GGA-PBEsol gives ordered Rb<sub>0.5</sub>K<sub>1.5</sub>TlI<sub>3</sub> [C2] a polycrystalline longitudinal sound velocity of 2.224 km s⁻¹, a S-wave velocity of the polycrystalline material of 1.175 km s⁻¹ and a Debye temperature from elastic constants of 111.5 K.

GGA-PBEsol predicts that Hf1 Mo3 V2 [Cmmm] has a polycrystalline longitudinal sound velocity of 5.213 km s⁻¹, a S-wave velocity of the polycrystalline material of 2.295 km s⁻¹ and a Debye temperature from elastic constants of 311.2 K.

GGA-PBEsol predicts that Nb4 V1 Zn1 [Amm2] has a polycrystalline longitudinal sound velocity of 5.369 km s⁻¹, a S-wave velocity of the polycrystalline material of 2.417 km s⁻¹ and a Debye temperature from elastic constants of 321.1 K.

r²SCAN gives InP [P42/mnm] a polycrystalline longitudinal sound velocity of 4.600 km s⁻¹, a S-wave velocity of the polycrystalline material of 2.304 km s⁻¹ and a Debye temperature from elastic constants of 256.1 K. Measurements on InP (F-43m) find a longitudinal speed of sound of 5.16 km/s. Measurements on InP (zincblende, F-43m) find a transverse speed of sound of 3.1 km/s (300 K) and a Debye temperature of 321 K (300 K).

GFN1-xTB (tight binding) predicts that As1 B4 P2 Sb1 [Amm2] has a polycrystalline longitudinal sound velocity of 7.970 km s⁻¹, a S-wave velocity of the polycrystalline material of 4.924 km s⁻¹ and a Debye temperature from elastic constants of 681.4 K.

PET-OMat-S (machine-learned potential) gives Ge1 V6 W1 [Pm-3] a polycrystalline longitudinal sound velocity of 5.743 km s⁻¹, a S-wave velocity of the polycrystalline material of 2.787 km s⁻¹ and a Debye temperature from elastic constants of 387.6 K.

GGA-PBEsol predicts that RuB [P63/mmc] has a polycrystalline longitudinal sound velocity of 8.186 km s⁻¹, a S-wave velocity of the polycrystalline material of 4.860 km s⁻¹ and a Debye temperature from elastic constants of 743.9 K.

GGA-PBEsol gives NbTa2W3 [Amm2] a polycrystalline longitudinal sound velocity of 4.664 km s⁻¹, a S-wave velocity of the polycrystalline material of 2.227 km s⁻¹ and a Debye temperature from elastic constants of 292.9 K.

r²SCAN gives rock-salt calcium monotelluride a polycrystalline longitudinal sound velocity of 4.203 km s⁻¹, a S-wave velocity of the polycrystalline material of 2.488 km s⁻¹ and a Debye temperature from elastic constants of 256.8 K.

MACE-MPA-0 (machine-learned potential) predicts that Au1 Ca1 Cu1 La1 [F-43m] has a polycrystalline longitudinal sound velocity of 3.248 km s⁻¹, a S-wave velocity of the polycrystalline material of 1.662 km s⁻¹ and a Debye temperature from elastic constants of 189.8 K.

GGA-PBEsol gives Al1 Ga3 In2 P6 [Pmm2] a polycrystalline longitudinal sound velocity of 5.734 km s⁻¹, a S-wave velocity of the polycrystalline material of 3.233 km s⁻¹ and a Debye temperature from elastic constants of 383.1 K.

GGA-PBEsol predicts that ordered BaZr<sub>0.5</sub>Ti<sub>0.5</sub>S<sub>3</sub> [Fm-3m] has a polycrystalline longitudinal sound velocity of 5.517 km s⁻¹, a S-wave velocity of the polycrystalline material of 3.027 km s⁻¹ and a Debye temperature from elastic constants of 353.1 K.

GGA-PBEsol predicts that MgCd3Te3S [Cm] has a polycrystalline longitudinal sound velocity of 3.487 km s⁻¹, a S-wave velocity of the polycrystalline material of 1.657 km s⁻¹ and a Debye temperature from elastic constants of 176.3 K.

GGA-PBEsol predicts that Au1 Hf5 Sn1 Zr1 [Pmm2] has a polycrystalline longitudinal sound velocity of 4.087 km s⁻¹, a S-wave velocity of the polycrystalline material of 2.309 km s⁻¹ and a Debye temperature from elastic constants of 280.2 K.

SevenNet-l3i5 (machine-learned potential) gives ordered RbMg<sub>0.5</sub>Cd<sub>0.5</sub>F<sub>3</sub> [Fm-3m] a polycrystalline longitudinal sound velocity of 4.829 km s⁻¹, a S-wave velocity of the polycrystalline material of 2.653 km s⁻¹ and a Debye temperature from elastic constants of 350.1 K.

SevenNet-0 (machine-learned potential) gives Ti7InN2 [Fm-3m] a polycrystalline longitudinal sound velocity of 6.259 km s⁻¹, a S-wave velocity of the polycrystalline material of 3.105 km s⁻¹ and a Debye temperature from elastic constants of 422.9 K.

PET-OMat-S+D3(BJ) (machine-learned potential) gives Ca1 Co1 H6 K1 [F-43m] a polycrystalline longitudinal sound velocity of 5.214 km s⁻¹, a S-wave velocity of the polycrystalline material of 2.894 km s⁻¹ and a Debye temperature from elastic constants of 437.8 K.

PET-OMAD-S (machine-learned potential) gives rock-salt lanthanum monophosphide [Fm-3m] a polycrystalline longitudinal sound velocity of 4.247 km s⁻¹, a S-wave velocity of the polycrystalline material of 1.961 km s⁻¹ and a Debye temperature from elastic constants of 219.4 K.

GGA-PBEsol predicts that Sc2HfMn [P4/mmm] has a polycrystalline longitudinal sound velocity of 4.071 km s⁻¹, a S-wave velocity of the polycrystalline material of 2.026 km s⁻¹ and a Debye temperature from elastic constants of 253.9 K.

PET-OMat-S (machine-learned potential) gives Al3Ga2N4P [Imm2] a polycrystalline longitudinal sound velocity of 8.020 km s⁻¹, a S-wave velocity of the polycrystalline material of 4.638 km s⁻¹ and a Debye temperature from elastic constants of 660.0 K.

r²SCAN gives Ga4AsP3 [Cm] a polycrystalline longitudinal sound velocity of 5.925 km s⁻¹, a S-wave velocity of the polycrystalline material of 3.500 km s⁻¹ and a Debye temperature from elastic constants of 419.6 K.

HISS predicts that Bi1 Ir1 Ti6 [Pm-3] has a polycrystalline longitudinal sound velocity of 5.372 km s⁻¹, a S-wave velocity of the polycrystalline material of 2.745 km s⁻¹ and a Debye temperature from elastic constants of 358.3 K.

GGA-PBEsol predicts that Ag2Ga2SeSTe2 [C2] has a polycrystalline longitudinal sound velocity of 3.301 km s⁻¹, a S-wave velocity of the polycrystalline material of 1.720 km s⁻¹ and a Debye temperature from elastic constants of 193.9 K.

r²SCAN predicts that BaYAgSTeSe [Cmc21] has a polycrystalline longitudinal sound velocity of 3.807 km s⁻¹, a S-wave velocity of the polycrystalline material of 2.174 km s⁻¹ and a Debye temperature from elastic constants of 237.2 K.